We ran PBEsol on Si: silicon with 1 Pt and 3 H added, in charge state +1, structure 4675fd and found that its total energy change from the initial state is -0.45 eV.